First-principles data

| crystal | space group | system | functional | remark | result |
|---|---|---|---|---|---|
| ordered Hf0.5Zr0.5O2 | Pc, monoclinic | substitutional N on the O site complexed with substitutional W on the Hf site, polar orthorhombic phase, Hf and Zr in alternate (001) planes, charge +1, at a 3-fold site of O, C1 symmetry | PBEsol at r²SCAN's lattice | - | N-W bond distance at the defect site 1.770 angstrom |
| hydrolytic cleavage of the germanium–silicon bond of the SiGe model compound Ge(SiH3)(OH)2-SiH3 facilitated by aqueous NH3 | - | 3 further explicit waters, etchant at 1 mol/L, associative path | PBE0-D3(BJ)/SMD//B3LYP-D4 | this method missed its lab check; in ωB97M-V/SMD it lies below a neighboring minimum, so is no barrier from that side | first transition-state free energy with respect to infinitely separated reactants (germanium–oxygen bond formation and hydrogen transfer, 25 °C) 46.0 kJ mol⁻¹ |
| gaseous Ti(OMe)2 | - | name: dimethoxotitanium | ωB97M-V//ωB97X-D3(BJ) | - | Ti(4s) character of the hole left by vertical ionisation 52 %; Ti(3d) character of the hole left by vertical ionisation 45 %; root-mean-square radius of the orbital emptied on vertical ionisation 1.6 angstrom |
| monoclinic HfO2 | P21/c | C on O's site, charge -1, spin 1/2, on the O site with 4 Hf at a mean 2.20 Å, about C1 symmetry, nucleus: O with 3 Hf at 2.04 to 2.15 Å, 2.91 Å from the atom with the most spin | r²SCAN on HSE06 geometries | this charge is never the stable one | e²qQ/h for ¹⁷O -0.61 MHz; Voronoi spin population of the atom 0.028 electrons |
| dissociative electron attachment to gas-phase SbBr2(NH2) yielding Br⁻ and SbBr(NH2) | - | - | CCSD(T)//ωB97X-D3(BJ) | not checked against measurements | reaction threshold energy from thermochemistry at 0 K -0.40 eV |
| Si3Ge (P-4m2) with a substitutional As concentration of 2.5×10²⁰/cm³ (0.694% of Si lattice sites) | - | ordered alloy, periodic array of neutral dopants, site beside 2 Si and 2 Ge, at the undoped r2SCAN lattice, site symmetry mm2, no spin-orbit coupling | LAK on r²SCAN geometries | not checked against measurements; another form is close in energy, and other methods may prefer it | free-electron-to-donor ratio n/ND 1 |
| HfF4(100) with one added HfF4 unit | - | reaction Hf* + F* + HI(g) → HfI* + HF(g) at the added Hf atom (originally bonded to 6 F), 1.52 nm² cell | ωB97M-V//r²SCAN+rVV10 | not checked against measurements | reaction energy of the ligand's uptake 0.38 eV |
| SiH2I2* → SiHI2* + H* on the Si-terminated NiSi2(111) surface | - | - | rev-vdW-DF2 | this method missed its lab check | reaction barrier measured from the adsorbed reactant 0.67 eV; saddle-point energy with respect to the gaseous reactant 0.13 eV |
| β-Si3N4(0001) functionalized with NH2 at 6.0/nm² and NH at 6.0/nm² | - | band of the antisymmetric N-H stretch of weakly hydrogen-bonded NH2 bonded to Si (2 modes per cell) at the reacting site after the step N-MoF5* + N2H4 → N-MoF4(NHNH2)* + HF (earlier: MoF6 binds at N-H and loses F as HF; one surface proton had also moved), 1.5 nm² cell | r²SCAN+rVV10 | such values missed their lab check in r2SCAN+rVV10; the product may have lower forms; rough for a hydrogen-bonded group | anharmonic frequency (Morse estimate) 3443 1/cm |
| beta-ZrF4 (100) | - | reaction Zr(NMe2)* + 3 F* → Zr vacancy + ZrF3(NMe2)(g) at a top Zr atom (originally bonded to 6 F), 1.54 nm² cell | rev-vdW-DF2//r²SCAN+rVV10 | not checked against measurements | ΔE_des of the etch product 3.01 eV |
| amorphous SiBCN with 8% H (modelled as Si28B24N54C8H10) | - | reaction B-N + HF → B-F + H-N of one molecule with one B-N bond, at one 1.51 Å bond picked as typical, with the attacked B bonded to 2 N and 1 C, and the leaving N to 1 B and 2 Si at angles of 124° and 140° to the bond | r²SCAN+rVV10 | not checked against measurements; the glass is a bond-switching model; this glass's gap and easiest reactions may be those of defects | reactant complex energy with respect to the isolated molecule and the empty glass 0.24 eV |
| α-quartz GeO2 | P3121 | vacancy of O next to interstitial H, charge 0, spin 1/2, about C1 symmetry, nucleus: O with 2 Ge at 1.72 to 1.81 Å, 1.81 Å from the atom with the most spin | hybrid DFT (HSE06) | this charge is never the stable one | isotropic hyperfine parameter a for ¹⁷O -37.7 MHz; b(¹⁷O) in A∥ = a + 2b -11.4 MHz; e²qQ/h for ¹⁷O -6.95 MHz; quadrupole asymmetry parameter 0.72; Voronoi spin population of the atom 0.065 electrons; site-projected net spin of s character (PAW sphere) 0.005 electrons |
| Si(100)-(2×1):F with F–Si–Si–F dimers | - | Ga atom (in C4H10Ga; bonded to 2 C, and to F of the surface) of reacted GaEt3 (split into C4H10FGa (with F from the slab, with no bond to the surface) and C2H5 (on Si)), coverage 0.85 per nm² | r²SCAN ΔSCF on r²SCAN+rVV10 geometries | not checked against measurements; other products may be lower | core-level Ga 2p3/2 binding-energy shift (relative to Ga bonded to 3 C in gaseous GaEt3) 0.82 eV; initial-state part of the Ga 2p3/2 shift (relative to Ga bonded to 3 C in gaseous GaEt3) 1.76 eV; final-state (screening) part of the Ga 2p3/2 shift (relative to Ga bonded to 3 C in gaseous GaEt3) -0.94 eV |
| reaction Mo(PhMe)* → Mo* + PhMe* on Mo(110) | - | - | rev-vdW-DF2 | - | Mo-C bond length in the transition state (breaking bond) 3.28 angstrom; absolute value of the transition-state imaginary frequency, frozen slab 62 1/cm; q_ads(TS), net Bader charge -1.14 e; ΔE_ZPE‡ for the forward reaction 0.00 eV |
| InGaZnO4 in the amorphous state | - | Ga atom (with a share of the trapped electrons; neighbours O at 1.96, 2.04, 2.10 and 2.20 Å; nearest metal In at 2.74 Å; 3.24 Å from the defect) at interstitial H (charge -1; as a hydroxyl; nearest metals Ga at 2.5 Å, Ga at 2.7 Å, In at 2.8 Å, Ga at 3.2 Å and Zn at 3.2 Å) | DFT (r2SCAN) | such values missed their lab check; a learned potential made the glass; it may ionize in a larger cell; metals trap two of the electrons, and in HSE06 such forms are almost never as stable as charge +1; includes a lasting rearrangement of the glass | gallium-71 quadrupolar coupling C_Q -17.5 MHz; η (EFG) 0.22 |
| zinc-blende ZnSe | F-43m | interstitial H, charge +1, C3v symmetry | PBEsol at r²SCAN's lattice | - | H-Se bond distance at the defect in the 64-site cell with one k-point 1.497 angstrom |
| TaC | Fm-3m | Pt migration by the vacancy mechanism, on C's site, paired with a vacancy of C, rich limits set by the pure elements or spontaneous vacancies, ignoring other compounds | PBEsol on r²SCAN geometries | the same calculation in r2SCAN missed its lab check; diffusion in real samples may be far faster | diffusion activation energy at the equilibrium vacancy concentration under Ta-rich conditions 3.23 eV; diffusion activation energy at the equilibrium vacancy concentration under C-rich conditions 3.66 eV |
| the reaction SiBr2CH3* → SiBrCH3* + Br* on Si-terminated tetragonal WSi2(112) | - | - | harmonic transition-state theory on rev-vdW-DF2 | this method missed its lab check on barriers; no saddle, as the path falls straight to the products | log10 of the forward rate constant in s⁻¹ at 200 °C 8.5; log10 of the forward rate constant in s⁻¹ at 300 °C 9.1; log10 of the forward rate constant in s⁻¹ at 400 °C 9.6; log10 of the reverse rate coefficient in s⁻¹ per surface site at 300 °C, for unit coverages of the reacting species 5.3 |
| RuSi | Pm-3m | Cl trapped at a vacancy of Ru | DFT (r2SCAN) | not checked against measurements; the small cell strains the interstitial, raising its energy | base-10 logarithm of the number of vacancies per host atom needed to bind half of the chlorine atoms at 100 °C -61.9; base-10 logarithm of the number of vacancies per host atom needed to bind half of the chlorine atoms at 400 °C -35.0; base-10 logarithm of the number of vacancies per host atom needed to bind half of the chlorine atoms at 800 °C -22.5 |
| reaction TaCp(CO)4* → Ta(CO)4* + (Cp)* on Al-terminated Al3Ta(110) | - | - | r²SCAN+rVV10//rev-vdW-DF2 | the same calculation in rev-vdW-DF2 missed its lab check | reaction barrier measured from the adsorbed reactant 0.91 eV; saddle-point energy with respect to the gaseous reactant -0.02 eV |
| a-InGaO (In:Ga = 1:2) | - | Ga atom (bonded to 4 O; 3.41 Å from the defect) at an O vacancy (charge 0; the missing O was bonded to 2 In and 1 Ga; nearest metals Ga at 1.6 Å, In at 1.9 Å, In at 2.4 Å, Ga at 3.0 Å and Ga at 3.4 Å) | LAK on r²SCAN geometries | such values missed their lab check; a learned potential made the glass | gallium-71 quadrupolar coupling C_Q 16.5 MHz |
| diamond-cubic Ge | Fd-3m, cubic | substitutional Rh | DD-RSH-CAM | an unsure finite-size correction; unreliable, as a larger cell changes the relaxation energy greatly; this method missed its lab check on levels | average phonon energy for electron capture in charge state 0 17 meV |
| interstitial H in amorphous In-Ga-Zn oxide (In:Ga:Zn = 2:2:1) | - | 168-atom sample no. 8 | HSE06 (relaxed in HSE06) | a learned potential made the glass; not checked against measurements; the RPA puts such levels lower in energy | E_CBM − ε(+1/-1) for the lowest-energy site at each q (hydride only at q = -1) -0.75 eV; depth of the thermodynamic transition level ε(+1/-1) below the CBM, using the most stable site for each charge -0.57 eV |
| an O vacancy with added 2 F near the interface of amorphous HfO2 on amorphous InGaZn4O7 | - | 1.8 Å into the amorphous InGaZn4O7 from interface 1 | HISS | one site in one model; not checked against measurements | E_bind(2 F) referenced to free atoms, positive for binding, q = 0 for both initial and final states 9.63 eV |